compound; space group; case; functional; calculated E_g [eV]
Sr₄AgAs; P2/m, #10; on the lattice of Ba4AgAs; r2SCAN+D3(BJ); 0.00